Calculated properties

Crystal	Case	Method	Ti–Br bond distance [Å]	Shortest Ti–OH bond length [Å]	max. titanium–hydroxide bond length r(Ti–OH) [Å]	Shortest Ti–O(water) distance [Å]	Longest Ti–OH2 bond length [Å]
[TiBr(OH)3(H2O)2] (solvent: water)	singlet state, distorted octahedral geometry	B3LYP-D4/C-PCM with no outer waters	2.701	1.812	1.848	2.231	2.240